YCu2Zn3 in P6/mmm, Cd substituting for Cu, 1 in 12 / GGA-PBEsol / electronic DOS in a window of about ±0.4 eV centered on the Fermi energy 0.439 states/eV per atom
Ca2Pd6Ge3 in P-62m, No. 189, (10-10) surface, 18.9 Å slab / WC (remark: doubtful: it includes the strain energy of another functional's geometry) / E_surf 1.13 J/m2
FeCo4Ni in P3m1, No. 156, (11-20) surface, 3.7 Å slab / MEAM (force field) / E_surf 2.13 J/m2
Mn3FeCoPd2Ni in C2/m, No. 12 / GGA-PBEsol / electronic DOS in a window of about ±0.4 eV centered on the Fermi energy 0.830 states/eV per atom / spin polarization around the Fermi energy -47.30 % / shear modulus (VRH average) 51.90 GPa / Young's modulus (Voigt–Reuss–Hill average) 141.2 GPa / largest on-site spin moment 3.625 μ_B / isotropic Poisson ratio (VRH) 0.361
B2 VRu in Pm-3m, No. 221, substitutional copper impurity at the vanadium site, 25% Cu substitution / SCAN+rVV10 / electronic DOS in a window of about ±0.4 eV centered on the Fermi energy 0.854 states/eV per atom
Rh2Ge in Pnma, (100) surface, 8.1 Å film / r²SCAN+SOC (remark: doubtful: it includes the strain energy of another functional's geometry) / E_surf 1.87 J/m2
MgCd3Zn2O6 in Pm, No. 6, substitutional iron impurity at the zinc site (site 1 of 2), 1 out of 4 / HSE (remark: doubtful: the moment doesn't fit the electron count, so bands are partly filled on this k-mesh) / computed widest band gap in the vicinity of the Fermi level 1.385 eV / computed energy gap between occupied and unoccupied states 0.000 eV / total spin magnetic moment of the cell 4.5 μ_B / largest on-site spin moment 3.901 μ_B
BaMgAu2Al2 in P-3m1 / GGA-PBEsol (remark: without LO-TO splitting) / highest-frequency Γ mode without LO–TO splitting 295 cm⁻¹
BaAu2GaAl in P4/nmm, No. 129, (100) surface, 6.9 Å slab / r²SCAN+SOC / computed bandgap 0.00 eV
InGaAl4P6 in P3m1, No. 156, substitutional germanium impurity at the indium site, 1 out of 4 / r²SCAN / length of lattice vector a 3.905 Å / lattice constant c 19.15 Å / ⟨d⟩ from the doped site to its 4 NNs 2.364 Å / volumetric strain based on volume per atom -1.148 %
WCo in P63/mmc, (10-10) surface, 12.4 Å film / HSE / computed bandgap 0.00 eV
Pd2Au8Ag in C2/m, No. 12 / optB88-vdW (remark: doubtful: it includes the strain energy of another functional's geometry) / ΔEf -0.05 eV atom⁻¹
Y2Ni4Ga3Si in P-4m2, No. 115, neutral vacancy on the gallium sublattice (5-fold site), 30-site supercell, all Δμ = 0 relative to the elemental phases / MACE-MPA-0 (machine-learned potential) / energy of formation 1.95 eV
CdSn3Se4 in P4/mmm, No. 123, (110) surface, 14.7 Å slab / BLYP / electron work function 3.70 eV
FePtCu2 in P4mm, No. 99 / MACE-MPA-0 (machine-learned potential) / compression modulus 164 GPa
Mg6CdZnO8 in Cmmm, No. 65, substitutional copper impurity at the magnesium site (site 2 of 2), 1 out of 12 / GGA-PBEsol / computed widest band gap in the vicinity of the Fermi level 0.841 eV / computed energy gap between occupied and unoccupied states 0.000 eV
MgZnSSe in Cm, No. 8, substitutional lithium impurity at the zinc site (site 1 of 3), 1 out of 9 / MS0 (remark: doubtful) / total spin magnetic moment of the cell 0.246 μ_B / largest on-site spin moment 0.032 μ_B
RuRhPtAl3 in Amm2, No. 38, (010) surface, 8.3 Å slab / r²SCAN / E_surf 2.15 J/m2
Cs2Rb2RhO4 in Cm, No. 8 / M06-SX / computed bandgap 2.89 eV
RuCoNi2 in P-6m2, (11-20) surface, 7.6 Å film / GGA-PBEsol / total magnetic moment per atom 0.76 μB/atom
wurtzite CdSe, substitutional silicon impurity at the selenium site, 1 out of 18 / HSE (remark: doubtful) / computed widest band gap in the vicinity of the Fermi level 0.615 eV / computed energy gap between occupied and unoccupied states 0.615 eV [observed: undoped CdSe (α, P63mc): band gap 1.74 eV (298 K)]
NiVO4 in C2/c, No. 15 / GGA-PBEsol / average volume per atom 10.9 Å³ per atom
V3Ru5 in Pbam, No. 55, (100) surface, 7.8 Å slab / GGA-PBEsol / electron work function 4.32 eV
Pt5GaP in P4/mmm, No. 123, neutral native platinum interstitial, periodic cell with 28 atoms / GGA-PBEsol / electronic DOS in a window of about ±0.4 eV centered on the Fermi energy 0.341 states/eV per atom
Sr2Ca2Au in C2/m, No. 12, substitutional yttrium impurity at the strontium site, 1 out of 12 / HSE (remark: doubtful: the cells may differ in a second way, such as a distortion that only some of them made, so their differences needn't come from the stated change) / electronic DOS in a window of about ±0.4 eV centered on the Fermi energy 0.857 states/eV per atom
Ba4Cu8Te3Se5 in Pm, No. 6 / GGA-PBEsol / average bond length from Te to its 4 closest atoms 2.615 Å / average bond length from Se to its 4 closest atoms 2.501 Å
HfN in P63/mmc, No. 194, (10-10) surface, 10.8 Å slab / rev-vdW-DF2 / electronic DOS in a window of about ±0.2 eV centered on the Fermi energy 0.378 states/eV per atom
Zr2Fe3Ni in P63/mmc, No. 194, neutral vacancy on the zirconium sublattice, periodic cell with 36 atoms / HSE (remark: doubtful: the run may have ended in a false, metastable or unconverged electronic or spin state) / electronic DOS in a window of about ±0.4 eV centered on the Fermi energy 0.565 states/eV per atom / spin polarization around the Fermi energy 4.14 % / total spin magnetic moment of the cell 1.892 μ_B / largest on-site spin moment 3.024 μ_B
ordered GaAs0.125Sb0.875 in P2, No. 3, neutral vacancy on the antimony sublattice (site 1 of 3), 32-site supercell, all Δμ = 0 relative to the elemental phases / HSE (remark: doubtful: it includes the strain energy of another functional's geometry) / energy of formation 3.60 eV
MnRhSb in F-43m, No. 216 / vdW-DF2 / total magnetic moment per atom 1.06 μB/atom [observed: saturation moment per atom 1.21 μB (C1_b half-Heusler)]
Hg2Zn2STe3 in Cm, No. 8, substitutional cadmium impurity at the zinc site (next to 4 Te), 1 out of 8 / HISS / computed widest band gap in the vicinity of the Fermi level 0.896 eV / computed energy gap between occupied and unoccupied states 0.896 eV
CoPdNi4 in P3m1, No. 156, (11-20) surface, 7.6 Å slab / HSE (remark: doubtful: it includes the strain energy of another functional's geometry) / E_surf 1.39 J/m2